{"compound": "cobalt germanide CoGe2", "space_group": "Cmce", "system": "(311) facet, non-spin-polarized", "method": "DFT-r2SCAN", "work function [eV]": 4.69}
{"compound": "Ge1 N2 Sc3", "space_group": "P6_3/mmc", "method": "DFT-r2SCAN", "free path beyond which half of the heat is carried at 300 K by the Boltzmann equation in r2SCAN [nm]": 48.5, "share of the heat-carrying phonons' scattering that is by four-phonon collisions at 300 K by the Boltzmann equation in r2SCAN [%]": 9.2}